Simulation summary

r²SCAN+rVV10 gives the reaction Ru(tmm)(CO)3 → C7H5O3Ru* + H* (by C-H scission; Ru(tmm)(CO)3 = tricarbonyl(trimethylenemethane)ruthenium) at a full inhibitor layer of trimethylamine (bound by NMe3 → C3H8N* + ½ H2; 3.2 per nm²), less one molecule per cell, on clean ruthenium (0001) surface (lateral cell area: 1.57 nm²) (remark: other bonds change too) a Bader charge of the reacting Ru atom at the transition state of 0.09 e, a Bader charge of the reacting C atom at the transition state of -0.39 e and a Bader charge of the reacting H atom at the transition state of -0.07 e.
r²SCAN+rVV10 predicts that the reaction MoOF4 → MoOF3* + F* on disordered RuO2 layer on Ru(0001), with 3.8 OH per nm² (a model of ruthenium's native oxide) (lateral cell area: 1.57 nm²) (remark: a structure isn't fully relaxed; one patch of a glass that a learned potential made) has a Bader charge of the reacting Ru atom at the transition state of 1.34 e, a Bader charge of the reacting O atom at the transition state of -0.99 e, a Bader charge of the reacting Mo atom at the transition state of 2.86 e and a Bader charge of the reacting F atom at the transition state of -0.64 e.